DFT results

1. sinoite (disilicon dinitride oxide), substitutional molybdenum impurity at the silicon site, Δμ_i = 0 for all elements, relative to the elemental phases: rev-vdW-DF2 with HSE06 band edges (remark: not checked against measurements) defect formation energy with E_F halfway between the VBM and CBM 4.76 eV, stable charge state q at midgap E_F 0.00 e
2. CHNH(ads) → CNH(ads) + H(ads) on the Rh(111) surface: harmonic transition-state theory on optB88-vdW//rev-vdW-DF2 (remark: the same calculation in rev-vdW-DF2 missed its lab check on barriers) log10(k_1/s⁻¹), forward step, T = 200 °C 6.1, log10(k_1/s⁻¹), forward step, T = 300 °C 7.4, log10(k_1/s⁻¹), forward step, T = 400 °C 8.3, log10 of the site-normalized backward rate constant in s⁻¹ at unit coverages, 300 °C 4.7
3. gaseous tetramethoxygermane (Ge(OMe)4), O atom (bonded to C and Ge; one of 4 alike), in the isolated-molecule limit: r²SCAN on r²SCAN+rVV10 geometries Bader charge on O in the ground state -1.18 e, Bader charge on core-ionised O, counting the hole's positive charge -0.68 e
4. a-HfO2 slab with 6.7 surface OH per nm², reaction O-H* + Hf(MeCp)2Me(OMe) → O-Hf(MeCp)2(OMe)* + CH4 (Hf(MeCp)2Me(OMe) = methoxo(methyl)bis(methylcyclopentadienyl)hafnium) at a full inhibitor layer of butanethiol (bound by BuSH + OH* → C4H9S* + H2O; 3.3 per nm²), less one molecule per cell,, 1.19 nm² periodic slab, gas held at 10 Pa: transition-state theory on optB88-vdW//r²SCAN+rVV10 (remark: not checked against measurements; one patch of a glass that a learned potential made; with estimated vibrations) lg(k/s⁻¹) for the reaction starting from the adsorbed state, 250 °C 4.5
5. wurtzite GaN with 16.7% Sc on the cation sublattice, film orientation (0001), biaxial strain -1%, one Ga40Sc8N48 SQS, switching path: uniform, via layered hexagonal: DFT-PBEsol spontaneous polarization P_s (half the switched charge along c) 130.5 μC cm⁻²
6. O-deficient site (V_O) with added Cl close to the a-Al2O3/a-InGa3Zn2O8 interface, at a depth of 0.7 Å in amorphous Al2O3 from interface 1: DFT-r2SCAN (remark: one site in one model; a lower structure may be missing; not checked against measurements) E_bind of Cl (isolated-atom reference, positive = stable against loss of the atom), E_F at the amorphous InGa3Zn2O8 VBM 0.80 eV, dissociation energy for release of a free Cl atom, E_F at midgap of a-InGa3Zn2O8 1.65 eV, binding energy with respect to atomic Cl (positive = exothermic binding) at E_F = E_C of amorphous InGa3Zn2O8 2.51 eV
7. amorphous InGaZnO4 surface with OH at an areal density of 6.9 nm⁻², surface Ga atom (bonded to 5 O; 4.4 Å below the adsorbate-free surface's top heavy atom) beside intact adsorbed MgCp2, areal coverage of 0.86 per square nanometer: r²SCAN on r²SCAN+rVV10 geometries (remark: one small patch, and a learned potential made the glass; the surface is metastable, as it has a lower form; partly dissociated, with a bond stretched by over 18%; a bond of the surface opens) Bader charge on Ga in the ground state 1.93 e, Bader charge on core-ionised Ga, counting the hole's positive charge 2.31 e
8. alpha-alumina, substitutional hydrogen impurity at the oxygen site, direction-averaged, q = +1, n_def = 1e20 cm⁻³, carrier-phonon scattering not included: PBEsol (partly with r²SCAN force constants) + T-matrix and Boltzmann transport (remark: the same calculation in r2SCAN missed its lab check on dopants that give free carriers; the defect's scattering is probably a little low) κ_lat at 300 K with the defect modeled as a pure force-constant perturbation 32.5 W m⁻¹ K⁻¹
9. amorphous In-Zn oxide (In:Zn = 2:1), O vacancy holding one H (charge 0; as H on metal; the missing O was bonded to 4 In; nearest metals In at 2.0 Å, In at 2.2 Å, In at 2.2 Å, In at 2.7 Å and Zn at 3.6 Å): LAK on r²SCAN geometries (remark: not checked against measurements; a learned potential made the glass; it may ionize in a larger cell; this form is never the stable one in HSE06) rms width of the whole ESR spectrum from In, Ga and H hyperfine coupling 249.0 mT, standard deviation of the full EPR spectrum due to In, Ga and H hyperfine splittings excluding the largest-contributing nucleus 124.3 mT, spin participation number divided by the number of atoms in the cell (N ≈ 170) 0.064
10. (2×1)-reconstructed Si(100) carrying one F on every dimer atom, etch step (*Si)2SiF2 + H(g) → (*Si)SiHF2 + *Si• (H• breaking the Si-Si back bond; once the site has reacted with 1 F2), in-plane supercell area: 1.18 nm2: r²SCAN+rVV10 difference in zero-point vibrational energy between the product and the separated reactants 0.21 eV
11. gas-phase dissociative ionization e⁻ + GaCl2(OPh) → GaCl2 + OPh⁺ + 2 e⁻: B2GP-PLYP-D3(BJ)//ωB97X-D3(BJ) (remark: not checked against measurements) thermodynamic threshold energy at 0 K 11.56 eV
12. fcc Al(100) with a single N adatom per supercell, in-plane cell area 128 Å²: DFT-r2SCAN avg. Al-N bond length, deposit–substrate 1.92 Å